DFT results

When Tl4PbO3 in No. 156 is calculated with DFT-r2SCAN, the hole effective mass in the lightest direction is 1.17 mₑ, the maximum eigenvalue of the hole effective-mass tensor is 1.73 mₑ, the density of states effective mass of holes mdh is 7.94 mₑ, the VB1–VB2 splitting at the VBM is 0.75 eV, the minimum splitting between the top two valence bands near the VBM is 0.59 eV and the absolute VBM offset between spin channels is 0.00 eV.